First-principles data

When monoclinic Sn₄PbSeTe₄ [Cm] is calculated with PBEsol, the G_VRH is 28.23 GPa, the Hill Young's modulus E_H is 70.21 GPa, the E_mix (ref. Pb₅SeTe₄ and Sn₅SeTe₄, both C2/m) is 0.859 meV/atom, the Hill-averaged Poisson ratio is 0.244, the isotropic aggregate V_P is 3.470 km s⁻¹ and the polycrystalline transverse sound velocity is 2.020 km s⁻¹.

When Al8P7As [R3m] is calculated with PET-OMAD-S (machine-learned potential), the G_VRH is 41.85 GPa, the Hill Young's modulus E_H is 107.1 GPa, the C11 is 144.8 GPa, the C12 is 53.38 GPa, the C13 is 44.12 GPa and the C33 is 154.2 GPa.